Computed values

Compound	Symmetry	Case	Theory	Remark	Result
CrGa₂As₂	Ibam, orthorhombic	-	DFT-PBEsol	-	E_f -0.19 eV per atom
Ba2TiNbO6	P4/mmm	+1.12% shear strain between [100] and [001]	DFT (r2SCAN)	-	computed E_gap 0.00 eV
CaNb₂Se₆	C2/m, monoclinic	-	MACE-MPA-0 (machine-learned potential)	-	cell volume per atom 28.4 Å^3/atom
ordered Cs₀.₅Rb₀.₅Cu₂Cl₂I	Pm, monoclinic	-	SCAN	-	computed E_gap 2.28 eV
Zr₃In₂S₆	C2/m, monoclinic	-	PET-OMAD-S (machine-learned potential)	-	cell volume per atom 22.6 Å^3/atom
HfZr₂MoN₄	C2, monoclinic	-	DFT-PBEsol	-	density of states within about 0.4 eV of the Fermi energy 0.361 states/eV per atom
CdSbS2Cl	C2/m	-	DFT-PBEsol	without LO-TO splitting	highest optical phonon frequency at Γ 314 cm⁻¹
AgAs₂BiSe₆	-	freestanding sheet	HSE06@PBE	doubtful	electron affinity χ 4.65 eV